First-principles data

Formula & Space group & Theory & Shear sound speed (polycrystalline) [km s⁻¹] & Debye temperature Θ$_D$ from the average sound velocity [K] \\
\hline
monoclinic Be$_2$Si$_2$As$_3$P & C2 & r²SCAN & 4.233 & 527.4 \\